Ca2Mn3O8 [C2/m, No. 12], temperature: 300, mass of: Ca, mass: 160.0 / Boltzmann equation in r²SCAN, with Ca's mass set to 160 (remark: without scattering by spins) / mean lattice thermal conductivity at 300 K by the Boltzmann equation in r2SCAN, with one element's mass changed 10.77 W/(m K) / lattice thermal conductivity in its best direction at 300 K by the Boltzmann equation in r2SCAN, with one element's mass changed 12.56 W/(m K) / lattice thermal conductivity in its worst direction at 300 K by the Boltzmann equation in r2SCAN, with one element's mass changed 9.53 W/(m K) / ratio of the best direction's lattice thermal conductivity to the worst's at 300 K by the Boltzmann equation in r2SCAN, with one element's mass changed 1.32 / mean lattice thermal conductivity with one isotope of each element at 300 K by the Boltzmann equation in r2SCAN, with one element's mass changed 10.97 W/(m K) / lattice thermal conductivity along a at 300 K by the Boltzmann equation in r2SCAN, with one element's mass changed 9.58 W/(m K)
MgHgSe2 [I-42d, No. 122], temperature: 300, mass of: Hg, mass: 69.7 / Boltzmann equation in r²SCAN, with Hg's mass set to 69.7 / mean lattice thermal conductivity at 300 K by the Boltzmann equation in r2SCAN, with one element's mass changed 1.39 W/(m K) / lattice thermal conductivity in its best direction at 300 K by the Boltzmann equation in r2SCAN, with one element's mass changed 1.42 W/(m K) / lattice thermal conductivity in its worst direction at 300 K by the Boltzmann equation in r2SCAN, with one element's mass changed 1.38 W/(m K) / ratio of the best direction's lattice thermal conductivity to the worst's at 300 K by the Boltzmann equation in r2SCAN, with one element's mass changed 1.03 / mean lattice thermal conductivity with one isotope of each element at 300 K by the Boltzmann equation in r2SCAN, with one element's mass changed 1.41 W/(m K) / mean width of the phonons, as a share of their frequency, at 300 K by the Boltzmann equation in r2SCAN, with one element's mass changed 3.68 %
wurtzite-stannite Cu2ZnGeS4 [Pmn21], temperature: 300, mass of: Ge, mass: 28.1 / Boltzmann equation in r²SCAN, with Ge's mass set to 28.1 / mean lattice thermal conductivity at 300 K by the Boltzmann equation in r2SCAN, with one element's mass changed 8.13 W/(m K) / lattice thermal conductivity in its best direction at 300 K by the Boltzmann equation in r2SCAN, with one element's mass changed 8.95 W/(m K) / lattice thermal conductivity in its worst direction at 300 K by the Boltzmann equation in r2SCAN, with one element's mass changed 7.23 W/(m K) / ratio of the best direction's lattice thermal conductivity to the worst's at 300 K by the Boltzmann equation in r2SCAN, with one element's mass changed 1.24 / mean lattice thermal conductivity with one isotope of each element at 300 K by the Boltzmann equation in r2SCAN, with one element's mass changed 8.22 W/(m K) / mean width of the phonons, as a share of their frequency, at 300 K by the Boltzmann equation in r2SCAN, with one element's mass changed 2.60 %
CuGa2AsS2 [I-4m2, No. 119], temperature: 300, mass of: Cu, mass: 107.9 / Boltzmann equation in r²SCAN, with Cu's mass set to 107.9 / mean lattice thermal conductivity at 300 K by the Boltzmann equation in r2SCAN, with one element's mass changed 7.53 W/(m K) / lattice thermal conductivity in its best direction at 300 K by the Boltzmann equation in r2SCAN, with one element's mass changed 8.77 W/(m K) / lattice thermal conductivity in its worst direction at 300 K by the Boltzmann equation in r2SCAN, with one element's mass changed 5.04 W/(m K) / ratio of the best direction's lattice thermal conductivity to the worst's at 300 K by the Boltzmann equation in r2SCAN, with one element's mass changed 1.74 / mean lattice thermal conductivity with one isotope of each element at 300 K by the Boltzmann equation in r2SCAN, with one element's mass changed 7.61 W/(m K) / mean width of the phonons, as a share of their frequency, at 300 K by the Boltzmann equation in r2SCAN, with one element's mass changed 1.55 %
Bi2OS2 [P4/nmm, No. 129], temperature: 300, mass of: S, mass: 79.0 / Boltzmann equation in r²SCAN+rVV10, with S's mass set to 79 / mean lattice thermal conductivity at 300 K by the Boltzmann equation in r2SCAN, with one element's mass changed 2.37 W/(m K) / lattice thermal conductivity in its best direction at 300 K by the Boltzmann equation in r2SCAN, with one element's mass changed 3.16 W/(m K) / lattice thermal conductivity in its worst direction at 300 K by the Boltzmann equation in r2SCAN, with one element's mass changed 0.78 W/(m K) / ratio of the best direction's lattice thermal conductivity to the worst's at 300 K by the Boltzmann equation in r2SCAN, with one element's mass changed 4.06 / mean lattice thermal conductivity with one isotope of each element at 300 K by the Boltzmann equation in r2SCAN, with one element's mass changed 2.37 W/(m K) / mean width of the phonons, as a share of their frequency, at 300 K by the Boltzmann equation in r2SCAN, with one element's mass changed 4.71 %
Mg2InN [P63/mmc], temperature: 300, mass of: In, mass: 300.0 / Boltzmann equation in r²SCAN, with In's mass set to 300 (remark: without scattering by electrons; metallic, and in good metals electrons carry most of the heat; the lattice part leaves out scattering by electrons, so may be too high) / mean lattice thermal conductivity at 300 K by the Boltzmann equation in r2SCAN, with one element's mass changed 7.17 W/(m K) / lattice thermal conductivity in its best direction at 300 K by the Boltzmann equation in r2SCAN, with one element's mass changed 9.80 W/(m K) / lattice thermal conductivity in its worst direction at 300 K by the Boltzmann equation in r2SCAN, with one element's mass changed 1.92 W/(m K) / ratio of the best direction's lattice thermal conductivity to the worst's at 300 K by the Boltzmann equation in r2SCAN, with one element's mass changed 5.09 / mean lattice thermal conductivity with one isotope of each element at 300 K by the Boltzmann equation in r2SCAN, with one element's mass changed 7.58 W/(m K) / lattice thermal conductivity along a at 300 K by the Boltzmann equation in r2SCAN, with one element's mass changed 9.80 W/(m K)
CaHgCd2Se4 [I-42m, No. 121], temperature: 300, mass of: Ca, mass: 24.3 / Boltzmann equation in r²SCAN+rVV10, with Ca's mass set to 24.3 / mean lattice thermal conductivity at 300 K by the Boltzmann equation in r2SCAN, with one element's mass changed 0.62 W/(m K) / lattice thermal conductivity in its best direction at 300 K by the Boltzmann equation in r2SCAN, with one element's mass changed 0.65 W/(m K) / lattice thermal conductivity in its worst direction at 300 K by the Boltzmann equation in r2SCAN, with one element's mass changed 0.54 W/(m K) / ratio of the best direction's lattice thermal conductivity to the worst's at 300 K by the Boltzmann equation in r2SCAN, with one element's mass changed 1.22 / mean lattice thermal conductivity with one isotope of each element at 300 K by the Boltzmann equation in r2SCAN, with one element's mass changed 0.62 W/(m K) / mean width of the phonons, as a share of their frequency, at 300 K by the Boltzmann equation in r2SCAN, with one element's mass changed 4.74 %
yttrium oxyselenide [P-3m1, No. 164], temperature: 300, mass of: Se, mass: 32.1 / Boltzmann equation in r²SCAN, with Se's mass set to 32.1 / mean lattice thermal conductivity at 300 K by the Boltzmann equation in r2SCAN, with one element's mass changed 14.16 W/(m K) / lattice thermal conductivity in its best direction at 300 K by the Boltzmann equation in r2SCAN, with one element's mass changed 15.51 W/(m K) / lattice thermal conductivity in its worst direction at 300 K by the Boltzmann equation in r2SCAN, with one element's mass changed 11.46 W/(m K) / ratio of the best direction's lattice thermal conductivity to the worst's at 300 K by the Boltzmann equation in r2SCAN, with one element's mass changed 1.35 / mean lattice thermal conductivity with one isotope of each element at 300 K by the Boltzmann equation in r2SCAN, with one element's mass changed 14.28 W/(m K) / mean width of the phonons, as a share of their frequency, at 300 K by the Boltzmann equation in r2SCAN, with one element's mass changed 1.17 %
Sc2SiTe [I41/amd], temperature: 300, mass of: Te, mass: 45.0 / Boltzmann equation in r²SCAN, with Te's mass set to 45 (remark: without scattering by electrons; metallic, and in good metals electrons carry most of the heat; the lattice part leaves out scattering by electrons, so may be too high) / mean lattice thermal conductivity at 300 K by the Boltzmann equation in r2SCAN, with one element's mass changed 15.28 W/(m K) / lattice thermal conductivity in its best direction at 300 K by the Boltzmann equation in r2SCAN, with one element's mass changed 16.29 W/(m K) / lattice thermal conductivity in its worst direction at 300 K by the Boltzmann equation in r2SCAN, with one element's mass changed 13.28 W/(m K) / ratio of the best direction's lattice thermal conductivity to the worst's at 300 K by the Boltzmann equation in r2SCAN, with one element's mass changed 1.23 / mean lattice thermal conductivity with one isotope of each element at 300 K by the Boltzmann equation in r2SCAN, with one element's mass changed 15.51 W/(m K) / lattice thermal conductivity along a at 300 K by the Boltzmann equation in r2SCAN, with one element's mass changed 16.29 W/(m K)
LiAlSnSe4 [I-4, No. 82], temperature: 300, mass of: Li, mass: 107.9 / Boltzmann equation in r²SCAN+rVV10, with Li's mass set to 107.9 / mean lattice thermal conductivity at 300 K by the Boltzmann equation in r2SCAN, with one element's mass changed 2.85 W/(m K) / lattice thermal conductivity in its best direction at 300 K by the Boltzmann equation in r2SCAN, with one element's mass changed 3.59 W/(m K) / lattice thermal conductivity in its worst direction at 300 K by the Boltzmann equation in r2SCAN, with one element's mass changed 2.48 W/(m K) / ratio of the best direction's lattice thermal conductivity to the worst's at 300 K by the Boltzmann equation in r2SCAN, with one element's mass changed 1.45 / mean lattice thermal conductivity with one isotope of each element at 300 K by the Boltzmann equation in r2SCAN, with one element's mass changed 2.91 W/(m K) / mean width of the phonons, as a share of their frequency, at 300 K by the Boltzmann equation in r2SCAN, with one element's mass changed 1.71 %
InAlO3 [P63/mmc, No. 194], temperature: 300, mass of: Al, mass: 114.8 / Boltzmann equation in r²SCAN, with Al's mass set to 114.8 / mean lattice thermal conductivity at 300 K by the Boltzmann equation in r2SCAN, with one element's mass changed 31.52 W/(m K) / lattice thermal conductivity in its best direction at 300 K by the Boltzmann equation in r2SCAN, with one element's mass changed 32.16 W/(m K) / lattice thermal conductivity in its worst direction at 300 K by the Boltzmann equation in r2SCAN, with one element's mass changed 30.25 W/(m K) / ratio of the best direction's lattice thermal conductivity to the worst's at 300 K by the Boltzmann equation in r2SCAN, with one element's mass changed 1.06 / mean lattice thermal conductivity with one isotope of each element at 300 K by the Boltzmann equation in r2SCAN, with one element's mass changed 31.55 W/(m K) / mean width of the phonons, as a share of their frequency, at 300 K by the Boltzmann equation in r2SCAN, with one element's mass changed 1.30 %
chalcopyrite MgSnAs2, temperature: 300, mass of: Mg, mass: 112.4 / Boltzmann equation in r²SCAN, with Mg's mass set to 112.4 / mean lattice thermal conductivity at 300 K by the Boltzmann equation in r2SCAN, with one element's mass changed 12.34 W/(m K) / lattice thermal conductivity in its best direction at 300 K by the Boltzmann equation in r2SCAN, with one element's mass changed 13.05 W/(m K) / lattice thermal conductivity in its worst direction at 300 K by the Boltzmann equation in r2SCAN, with one element's mass changed 11.98 W/(m K) / ratio of the best direction's lattice thermal conductivity to the worst's at 300 K by the Boltzmann equation in r2SCAN, with one element's mass changed 1.09 / mean lattice thermal conductivity with one isotope of each element at 300 K by the Boltzmann equation in r2SCAN, with one element's mass changed 12.69 W/(m K) / mean width of the phonons, as a share of their frequency, at 300 K by the Boltzmann equation in r2SCAN, with one element's mass changed 0.97 %
MgBe2Te3 [Cc, No. 9], temperature: 300, mass of: Mg, mass: 65.4 / Boltzmann equation in r²SCAN, with Mg's mass set to 65.4 / mean lattice thermal conductivity at 300 K by the Boltzmann equation in r2SCAN, with one element's mass changed 10.77 W/(m K) / lattice thermal conductivity in its best direction at 300 K by the Boltzmann equation in r2SCAN, with one element's mass changed 11.13 W/(m K) / lattice thermal conductivity in its worst direction at 300 K by the Boltzmann equation in r2SCAN, with one element's mass changed 10.34 W/(m K) / ratio of the best direction's lattice thermal conductivity to the worst's at 300 K by the Boltzmann equation in r2SCAN, with one element's mass changed 1.08 / mean lattice thermal conductivity with one isotope of each element at 300 K by the Boltzmann equation in r2SCAN, with one element's mass changed 11.31 W/(m K) / mean width of the phonons, as a share of their frequency, at 300 K by the Boltzmann equation in r2SCAN, with one element's mass changed 0.67 %
ε-lutetium(III) sulfide, temperature: 300, mass of: Lu, mass: 114.8 / Boltzmann equation in r²SCAN, with Lu's mass set to 114.8 / mean lattice thermal conductivity at 300 K by the Boltzmann equation in r2SCAN, with one element's mass changed 7.08 W/(m K) / lattice thermal conductivity in its best direction at 300 K by the Boltzmann equation in r2SCAN, with one element's mass changed 8.13 W/(m K) / lattice thermal conductivity in its worst direction at 300 K by the Boltzmann equation in r2SCAN, with one element's mass changed 6.56 W/(m K) / ratio of the best direction's lattice thermal conductivity to the worst's at 300 K by the Boltzmann equation in r2SCAN, with one element's mass changed 1.24 / mean lattice thermal conductivity with one isotope of each element at 300 K by the Boltzmann equation in r2SCAN, with one element's mass changed 7.09 W/(m K) / mean width of the phonons, as a share of their frequency, at 300 K by the Boltzmann equation in r2SCAN, with one element's mass changed 1.69 %
Li2HfN2 [P-3m1], temperature: 300, mass of: Li, mass: 1.0 / Boltzmann equation in r²SCAN, with Li's mass set to 1 / mean lattice thermal conductivity at 300 K by the Boltzmann equation in r2SCAN, with one element's mass changed 19.48 W/(m K) / lattice thermal conductivity in its best direction at 300 K by the Boltzmann equation in r2SCAN, with one element's mass changed 23.88 W/(m K) / lattice thermal conductivity in its worst direction at 300 K by the Boltzmann equation in r2SCAN, with one element's mass changed 10.67 W/(m K) / ratio of the best direction's lattice thermal conductivity to the worst's at 300 K by the Boltzmann equation in r2SCAN, with one element's mass changed 2.24 / mean lattice thermal conductivity with one isotope of each element at 300 K by the Boltzmann equation in r2SCAN, with one element's mass changed 19.70 W/(m K) / mean width of the phonons, as a share of their frequency, at 300 K by the Boltzmann equation in r2SCAN, with one element's mass changed 2.10 %
ZnIn2SnP4 [I-42m, No. 121], temperature: 300, mass of: P, mass: 75.0 / Boltzmann equation in r²SCAN, with P's mass set to 75 / mean lattice thermal conductivity at 300 K by the Boltzmann equation in r2SCAN, with one element's mass changed 21.07 W/(m K) / lattice thermal conductivity in its best direction at 300 K by the Boltzmann equation in r2SCAN, with one element's mass changed 21.21 W/(m K) / lattice thermal conductivity in its worst direction at 300 K by the Boltzmann equation in r2SCAN, with one element's mass changed 20.99 W/(m K) / ratio of the best direction's lattice thermal conductivity to the worst's at 300 K by the Boltzmann equation in r2SCAN, with one element's mass changed 1.01 / mean lattice thermal conductivity with one isotope of each element at 300 K by the Boltzmann equation in r2SCAN, with one element's mass changed 21.32 W/(m K) / mean width of the phonons, as a share of their frequency, at 300 K by the Boltzmann equation in r2SCAN, with one element's mass changed 0.87 %
CdZnS2 [P-4m2, No. 115], temperature: 300, mass of: S, mass: 79.0 / Boltzmann equation in r²SCAN+rVV10, with S's mass set to 79 / mean lattice thermal conductivity at 300 K by the Boltzmann equation in r2SCAN, with one element's mass changed 9.11 W/(m K) / lattice thermal conductivity in its best direction at 300 K by the Boltzmann equation in r2SCAN, with one element's mass changed 9.55 W/(m K) / lattice thermal conductivity in its worst direction at 300 K by the Boltzmann equation in r2SCAN, with one element's mass changed 8.24 W/(m K) / ratio of the best direction's lattice thermal conductivity to the worst's at 300 K by the Boltzmann equation in r2SCAN, with one element's mass changed 1.16 / mean lattice thermal conductivity with one isotope of each element at 300 K by the Boltzmann equation in r2SCAN, with one element's mass changed 9.30 W/(m K) / mean width of the phonons, as a share of their frequency, at 300 K by the Boltzmann equation in r2SCAN, with one element's mass changed 1.40 %
BeSnSb2 [I-42d], temperature: 300, mass of: Be, mass: 24.3 / Boltzmann equation in r²SCAN+rVV10, with Be's mass set to 24.3 / mean lattice thermal conductivity at 300 K by the Boltzmann equation in r2SCAN, with one element's mass changed 18.39 W/(m K) / lattice thermal conductivity in its best direction at 300 K by the Boltzmann equation in r2SCAN, with one element's mass changed 19.12 W/(m K) / lattice thermal conductivity in its worst direction at 300 K by the Boltzmann equation in r2SCAN, with one element's mass changed 16.94 W/(m K) / ratio of the best direction's lattice thermal conductivity to the worst's at 300 K by the Boltzmann equation in r2SCAN, with one element's mass changed 1.13 / mean lattice thermal conductivity with one isotope of each element at 300 K by the Boltzmann equation in r2SCAN, with one element's mass changed 18.96 W/(m K) / mean width of the phonons, as a share of their frequency, at 300 K by the Boltzmann equation in r2SCAN, with one element's mass changed 0.43 %
magnesium metaborate [P21/c, No. 14], temperature: 300, mass of: Mg, mass: 6.0 / Boltzmann equation in r²SCAN, with Mg's mass set to 6 / mean lattice thermal conductivity at 300 K by the Boltzmann equation in r2SCAN, with one element's mass changed 4.20 W/(m K) / lattice thermal conductivity in its best direction at 300 K by the Boltzmann equation in r2SCAN, with one element's mass changed 4.59 W/(m K) / lattice thermal conductivity in its worst direction at 300 K by the Boltzmann equation in r2SCAN, with one element's mass changed 3.80 W/(m K) / ratio of the best direction's lattice thermal conductivity to the worst's at 300 K by the Boltzmann equation in r2SCAN, with one element's mass changed 1.21 / mean lattice thermal conductivity with one isotope of each element at 300 K by the Boltzmann equation in r2SCAN, with one element's mass changed 4.23 W/(m K) / mean width of the phonons, as a share of their frequency, at 300 K by the Boltzmann equation in r2SCAN, with one element's mass changed 2.09 %
PbFCl-type neodymium oxychloride, temperature: 300, mass of: O, mass: 22.0 / Boltzmann equation in r²SCAN, with O's mass set to 22 / mean lattice thermal conductivity at 300 K by the Boltzmann equation in r2SCAN, with one element's mass changed 5.47 W/(m K) / lattice thermal conductivity in its best direction at 300 K by the Boltzmann equation in r2SCAN, with one element's mass changed 7.18 W/(m K) / lattice thermal conductivity in its worst direction at 300 K by the Boltzmann equation in r2SCAN, with one element's mass changed 2.04 W/(m K) / ratio of the best direction's lattice thermal conductivity to the worst's at 300 K by the Boltzmann equation in r2SCAN, with one element's mass changed 3.52 / mean lattice thermal conductivity with one isotope of each element at 300 K by the Boltzmann equation in r2SCAN, with one element's mass changed 5.53 W/(m K) / mean width of the phonons, as a share of their frequency, at 300 K by the Boltzmann equation in r2SCAN, with one element's mass changed 2.13 %
MgCd3Se4 [P-43m], temperature: 300, mass of: Se, mass: 135.8 / Boltzmann equation in r²SCAN+rVV10, with Se's mass set to 135.8 / mean lattice thermal conductivity at 300 K by the Boltzmann equation in r2SCAN, with one element's mass changed 4.69 W/(m K) / lattice thermal conductivity in its best direction at 300 K by the Boltzmann equation in r2SCAN, with one element's mass changed 4.69 W/(m K) / lattice thermal conductivity in its worst direction at 300 K by the Boltzmann equation in r2SCAN, with one element's mass changed 4.69 W/(m K) / ratio of the best direction's lattice thermal conductivity to the worst's at 300 K by the Boltzmann equation in r2SCAN, with one element's mass changed 1.00 / mean lattice thermal conductivity with one isotope of each element at 300 K by the Boltzmann equation in r2SCAN, with one element's mass changed 4.77 W/(m K) / mean width of the phonons, as a share of their frequency, at 300 K by the Boltzmann equation in r2SCAN, with one element's mass changed 1.60 %
MgBe2Se3 [Cc, No. 9], temperature: 300, mass of: Be, mass: 65.4 / Boltzmann equation in r²SCAN+rVV10, with Be's mass set to 65.4 / mean lattice thermal conductivity at 300 K by the Boltzmann equation in r2SCAN, with one element's mass changed 12.02 W/(m K) / lattice thermal conductivity in its best direction at 300 K by the Boltzmann equation in r2SCAN, with one element's mass changed 12.40 W/(m K) / lattice thermal conductivity in its worst direction at 300 K by the Boltzmann equation in r2SCAN, with one element's mass changed 11.68 W/(m K) / ratio of the best direction's lattice thermal conductivity to the worst's at 300 K by the Boltzmann equation in r2SCAN, with one element's mass changed 1.06 / mean lattice thermal conductivity with one isotope of each element at 300 K by the Boltzmann equation in r2SCAN, with one element's mass changed 12.34 W/(m K) / mean width of the phonons, as a share of their frequency, at 300 K by the Boltzmann equation in r2SCAN, with one element's mass changed 0.62 %
SrGeTeO6 [P312, No. 149], temperature: 300, mass of: Sr, mass: 207.2 / Boltzmann equation in r²SCAN, with Sr's mass set to 207.2 / mean lattice thermal conductivity at 300 K by the Boltzmann equation in r2SCAN, with one element's mass changed 8.64 W/(m K) / lattice thermal conductivity in its best direction at 300 K by the Boltzmann equation in r2SCAN, with one element's mass changed 10.44 W/(m K) / lattice thermal conductivity in its worst direction at 300 K by the Boltzmann equation in r2SCAN, with one element's mass changed 5.05 W/(m K) / ratio of the best direction's lattice thermal conductivity to the worst's at 300 K by the Boltzmann equation in r2SCAN, with one element's mass changed 2.07 / mean lattice thermal conductivity with one isotope of each element at 300 K by the Boltzmann equation in r2SCAN, with one element's mass changed 8.81 W/(m K) / mean width of the phonons, as a share of their frequency, at 300 K by the Boltzmann equation in r2SCAN, with one element's mass changed 0.99 %
zircon lutetium orthovanadate, temperature: 300, mass of: O, mass: 4.0 / Boltzmann equation in r²SCAN, with O's mass set to 4 / mean lattice thermal conductivity at 300 K by the Boltzmann equation in r2SCAN, with one element's mass changed 13.14 W/(m K) / lattice thermal conductivity in its best direction at 300 K by the Boltzmann equation in r2SCAN, with one element's mass changed 15.40 W/(m K) / lattice thermal conductivity in its worst direction at 300 K by the Boltzmann equation in r2SCAN, with one element's mass changed 12.01 W/(m K) / ratio of the best direction's lattice thermal conductivity to the worst's at 300 K by the Boltzmann equation in r2SCAN, with one element's mass changed 1.28 / mean lattice thermal conductivity with one isotope of each element at 300 K by the Boltzmann equation in r2SCAN, with one element's mass changed 13.14 W/(m K) / mean width of the phonons, as a share of their frequency, at 300 K by the Boltzmann equation in r2SCAN, with one element's mass changed 1.86 %